DFT results

Calculations on B diffusion along the Σ5 (210)[001] symmetric tilt grain boundary in fcc Ir with RPBE (remark: the same calculation in r2SCAN missed its lab check) yield a substitutional boron energy relative to the most stable boron state there of 1.15 eV and an energy of B in the interstitial position above its ground-state configuration there of 0.00 eV.
With r2SCAN, we obtain for an Al substitutional adjacent to an As substitutional (Al_C–As_C) in diamond (carbon) (charge +2) (remark: such values missed their lab check; one k-point can split like atoms by about 0.3 eV) a ΔEB(C 1s) relative to the perfect crystal (initial state, mean of 2 atoms 4.0 Å from the defect centre) of 1.60 eV.